[r2SCAN] amorphous In-Ga-O with In:Ga = 3:1, O atom (bonded to 2 In and 2 Ga; 2.93 Å from the defect) at an O vacancy with one H 2.6 Å away (charge -1; as H on metal; the missing O was bonded to 3 In; the metals nearest to the vacant site are In at 1.6 Å, In at 2.2 Å, In at 2.5 Å, In at 2.8 Å and Ga at 3.0 Å) (remark: not checked against measurements; a learned potential made the glass; it may ionize in a larger cell; metals trap two of the electrons, and in HSE06 such forms are almost never as stable as charge +1; without the cell's charged background, about 0.2 eV higher per unit of positive charge; with the core hole its sign may differ): initial-state O 1s core-level shift (CLS) from the mean O binding energy in the defect-free film = 0.56 eV, initial-state O 1s core-level binding energy shift relative to the same atom in the defect-free structure = 0.03 eV